{"formula": "isolated neutral K–Fe atom pair", "case": "lowest electronic state found, relative to the separate atoms", "xc": "scalar-relativistic CCSD(T)", "remark": "not checked against measurements", "pair potential V(r) at r = 0.2 Å [eV]": 9373.0, "pair potential V(r) at r = 0.25 Å [eV]": 5849.9, "pair potential V(r) at r = 0.3 Å [eV]": 3799.4, "pair potential V(r) at r = 0.35 Å [eV]": 2544.6, "pair potential V(r) at r = 0.4 Å [eV]": 1769.2, "pair potential V(r) at r = 0.45 Å [eV]": 1277.7}
{"formula": "β-Si3N4 (10-10) with surface densities of 4.5 nm⁻² for NH2 and 4.5 nm⁻² for NH", "case": "surface N atom (bonded to 2 H and Si, and to Hf of the adsorbate; donating an H bond to Cl, donating an H bond to N; level with the adsorbate-free surface's top heavy atom; one of 2 alike) beside intact adsorbed HfCl4, coverage 0.76 per nm²", "xc": "r2SCAN+rVV10", "length of the shortest nitrogen–hydrogen bond [Å]": 1.02, "d_max(N–H) [Å]": 1.04, "N-Si bond distance [Å]": 1.77, "interatomic distance of the N-Hf bond (substrate to adsorbate) [Å]": 2.31, "H···acceptor distance of the hydrogen bond donated to N [Å]": 1.92, "H···acceptor distance of the hydrogen bond donated to Cl [Å]": 2.44}
{"formula": "silicon-I", "case": "interstitial vanadium atom, charge +1, spin 2, about D2d symmetry, nucleus: Si with 4 Si at 2.33 to 2.41 Å and 1 V at 2.48 Å, 2.48 Å from the atom with the most spin, mean of 4 alike", "xc": "DD-PBE0 on HSE06 geometries", "remark": "the ground state is unsure; the isotropic part lacks core polarization", "Si-29 contact hyperfine constant [MHz]": 8.11, "axial component b of the ²⁹Si hyperfine tensor (A∥ = a + 2b) [MHz]": -1.76}
{"formula": "Mg4Ir7As6", "sg": "Im-3m, cubic", "case": "r2SCAN structure", "xc": "HSE", "Fermi velocity averaged over the Fermi surface [×10⁵ m/s]": 4.43}
{"formula": "SiC", "sg": "P63mc", "case": "Bi on Si's site at the triple Shockley stacking fault (5,3) on (0001), 4H polytype, Zhdanov numbers counted towards the Si face, charge +1", "xc": "PBEsol on rescaled r2SCAN geometries (VASP)", "remark": "not checked against measurements; uncertain by about 0.01 eV from the potential step across the fault", "segregation energy (on the site nearest the fault plane, negative if bound, from the bulk's hexagonal site, from the side of the polar fault on which the guest's energy is lower) [eV]": 0.199, "segregation energy (on the lowest site near the fault, negative if bound, from the bulk's hexagonal site, from the side of the polar fault on which the guest's energy is lower) [eV]": 0.125}
{"formula": "alpha-quartz SiO2", "sg": "P3221", "case": "As on Si's site next to F on O's site, in its lowest form at each charge", "xc": "HSE", "remark": "the pair may not be bound; not checked against measurements", "(0/2+) transition level above the valence band [eV]": 1.65, "pressure derivative of the (+2/0) level position above the valence-band maximum [meV/GPa]": 146, "pressure coefficient of EC − ε(+2/0) [meV/GPa]": -41}
{"formula": "reaction HCl* → Cl* + H* on Si-terminated C54-TiSi2(111) precovered with 7.3 Cl per nm²", "case": "1.36 nm² cell", "xc": "r2SCAN+rVV10//rev-vdW-DF2", "remark": "not checked against measurements; the surface itself rearranges; the layer rearranges into a lower form than its reference; an adsorbed state may be short-lived; the layer has a lower arrangement that the search missed; may include a further rebuilding of the surface", "reaction energy relative to isolated adsorbed species, without coadsorbate interactions [eV]": -1.17}
{"formula": "monoclinic gallium oxide", "case": "Ga vacancy, on the Ga site with 4 O neighbours at a mean 1.84 Å, net spin 2 μB at charge +1 and 1 μB at charge 0", "xc": "DD-r2SCAN", "remark": "the same atoms are lower as another defect; one charge is never the lowest (negative U); such barriers missed their lab check, and real ones can be far lower", "activation barrier for capture of an electron at charge +1, Marcus model [eV]": 0.42}
{"formula": "free-standing 1T-ZrSe2 monolayer with Te at the Se site", "xc": "HSE", "remark": "a lower bound, as the guest's own compounds aren't counted; not checked against measurements", "uncharged-defect formation energy (Zr-rich, μ_Te from solid Te) [eV]": -1.56, "uncharged-defect formation energy (Se-rich, μ_Te from solid Te) [eV]": 0.79}
{"formula": "a free-standing (001) film of 6 cation layers cut from polar orthorhombic (Pca21) Hf0.5Zr0.5O2", "case": "polar axis c, Hf and Zr in alternate planes, with 1 × (O replaced by 2 F) on each face per 26 Å² cell, faces named by its polarization as cut", "xc": "r2SCAN+rVV10", "remark": "not checked against measurements; the film left that phase as it relaxed, and what it became depends on the search", "mean M–(μ_2-F) bond distance on the face with negative bound charge [Å]": 2.13, "avg. F Bader charge (bound to 2 cations, negative polar face) [e]": -0.76, "mean M–(μ_2-O) bond distance on the face with negative bound charge [Å]": 1.95, "avg. O Bader charge (bound to 2 cations, negative polar face) [e]": -1.18, "mean M–(μ_3-O) bond distance on the face with negative bound charge [Å]": 2.10, "avg. O Bader charge (bound to 3 cations, negative polar face) [e]": -1.31}
{"formula": "amorphous phase of Al2O3", "case": "reaction Al-O + CH3OH → Al-OCH3 + H-O of one molecule with one Al-O bond, at one 1.73 Å bond picked for a low transition state, with the attacked Al bonded to 4 O, and the leaving O to 3 Al at angles of 127° and 134° to the bond", "xc": "r2SCAN+rVV10", "remark": "barely checked against measurements; a learned potential made the glass; other bonds change too; probably about 0.2 eV too low, to judge by coupled cluster on molecules; the search is unsure in glasses with a metal; includes the molecule's move from another atom, where it may react more easily; the attacked bond doesn't fully break", "barrier to reaction from the molecule's energetically most favourable state beside the bond [eV]": 0.33}
{"formula": "layered hexagonal (held flat) GaN with Sc on 8.33% of the cation sites", "case": "clamped to the wurtzite phase's (0001) plane at -3% biaxial strain, one quasi-random Ga44Sc4N48 cell", "xc": "DFT-LDA", "remark": "not checked against measurements", "a-axis length [Å]": 3.085, "c-axis length [Å]": 5.786}
{"formula": "gas-phase reaction V(OtBu)4 → V(OH)(OtBu)3 + Me2C=CH2", "xc": "ωB97M-V", "absolute value of the TS imaginary frequency [cm⁻¹]": 513, "interatomic distance between carbon and hydrogen in the transition state, for the bond that breaks [Å]": 1.159, "interatomic distance between oxygen and carbon in the transition state, for the bond that breaks [Å]": 2.635, "O-H distance of the forming bond at the TS [Å]": 1.710}
{"formula": "alpha-quartz germanium dioxide", "case": "Ge vacancy, in its lowest form at each charge", "xc": "DD-r2SCAN", "remark": "depends on the cell's size; not checked against measurements", "lowest principal value of the elastic dipole tensor for q = -2, EF = E_VBM (positive = expansive) [eV]": -23.4, "middle eigenvalue of the elastic dipole tensor, charge state -2, EF at the valence band maximum (positive for lattice expansion) [eV]": -2.7, "P1 in the -2 charge state for EF = Ev (elastic dipole principal values ordered P1 ≥ P2 ≥ P3, positive for dilatation of the crystal) [eV]": 2.4}
{"formula": "gallium-doped wurtzite Al0.67Sc0.33N (25% of cation sites)", "case": "stress-free, one quasi-random Al20Sc16Ga12N48 cell", "xc": "r2SCAN+rVV10", "a-axis length [Å]": 3.273, "c-axis length [Å]": 5.078}
{"formula": "Ru(0001) with one hcp-bound O atom per four top-layer Ru atoms (2×2 periodicity)", "case": "C atom (in CH3Al; bonded to 3 H and Al) of reacted AlHMe2 (split into CH4Al (on O and Ru) and CH3 (on Ru)), coverage 0.99 per nm²", "xc": "r2SCAN ΔSCF on r2SCAN+rVV10 geometries", "remark": "not checked against measurements; other products may be lower", "initial-state part of the C 1s shift (relative to C bonded to 3 H and Al in gaseous AlHMe2, after adding the adsorbate-free surface's work function) [eV]": 1.04}
{"formula": "Si–Si bond scission by HF2⁻ in water for the silicon model cluster Si(SiH3)2(OH)–SiH3", "case": "no further explicit waters, etchant at 1 mol/L, associative path", "xc": "r2SCAN-D4/SMD//B3LYP-D4", "remark": "this method missed its lab check; with so few waters the separated reactants lie too high, so the etchant seems too reactive", "ΔG‡ at 25 °C (maximum rise in G from the reactants or any prior minimum) [kJ mol⁻¹]": 64.4, "log₁₀(k_TST/s⁻¹) per bond (25 °C, [etchant] = 1 M)": 1.5}
{"formula": "low-density a-InGaZnO4 model with ρ = 5.53 g·cm⁻³", "case": "O atom (bonded to 1 In and 2 Ga at 1.83 to 2.25 Å), defect-free, quenched sample 5", "xc": "LAK on r2SCAN geometries", "remark": "such values missed their lab check; a learned potential made the glass", "NQCC C_Q for ¹⁷O [MHz]": 4.60}
{"formula": "NiAl", "sg": "Pm-3m", "case": "free-standing 2.14 nm diameter [100] nanowire, 88 atoms per repeat, as Al44Ni44, 300 K, current along the wire", "xc": "PBEsol on rescaled r2SCAN geometries", "remark": "not checked against measurements; the k-mesh may miscount a channel", "conductance in the ballistic limit (Fermi energy shifted by -0.2 eV) [G₀]": 39.3, "conductance in the ballistic limit (Fermi energy shifted by -0.1 eV) [G₀]": 42.6, "conductance in the ballistic limit (Fermi energy shifted by +0.1 eV) [G₀]": 39.7, "conductance in the ballistic limit (Fermi energy shifted by +0.2 eV) [G₀]": 39.1}
{"formula": "reaction Mo(C6H6)2* → Mo(cyclo[CCHCHCHCHCH])(C6H6)* + H* on Mo(110) precovered with 1.1 C6H6 per nm²", "case": "1.75 nm² cell", "xc": "RPBE//rev-vdW-DF2", "transition-state energy relative to that on the clean surface, both referenced to the gas phase [eV]": 0.50}
{"formula": "sphalerite-type AlN with 2.08% Zn occupancy of the cation sites and 2.08% O occupancy of the anion sites", "case": "stress-free, one quasi-random Al47ZnN47O cell", "xc": "r2SCAN+rVV10", "volume per cation site [Å³]": 20.84}
{"formula": "intact In–O bond close to the interface between amorphous SiO2 and the amorphous InGaZnO4 beneath it (model 2)", "case": "0.4 Å into the amorphous SiO2 from interface 1, total charge 0, reaction: In-O + H2O → In-OH + H-O", "xc": "HISS", "remark": "one path at one site in one model; the bonds that change differ from those named; an end point may not be fully relaxed; may include a change elsewhere in the stack; not checked against measurements", "TS energy referenced to the separated reactants, neutral site and gas-phase H2O [eV]": 2.18, "relative energy of the final state (zero: separated neutral site and H2O gas molecule) [eV]": 1.91}
{"formula": "TiN (100), bare", "case": "reaction [C4H9S]* + SiH2I2 → I* + [C4H9S]SiH2I at a full inhibitor layer of butanethiol (bound by BuSH → C4H9S* + ½ H2; 5.6 per nm²), 1.78 nm² cell", "xc": "optB88-vdW//r2SCAN+rVV10", "remark": "not checked against measurements; a higher saddle may lie on the way; an unconfirmed saddle; other bonds change too; the reference layer relaxed to a lower form", "ETS relative to the separated reactants [eV]": 1.37, "transition-state energy relative to the adsorbed state [eV]": 1.77}
{"formula": "V_O near the a-HfO2/a-In3GaZn2O8 interface", "case": "0.5 Å into the amorphous In3GaZn2O8 from interface 2, total charge +1, reaction: H in the O vacancy → the vacancy + H on a nearby anion", "xc": "HSE06 + transition-state theory with a kT/h prefactor", "remark": "one path at one site in one model; not checked against measurements", "decadic logarithm of the forward rate constant in 1/s, corrected for zero-point energy, at 125 °C": -4.3, "decadic logarithm of the forward rate constant in 1/s, corrected for zero-point energy, at 400 °C": 3.0}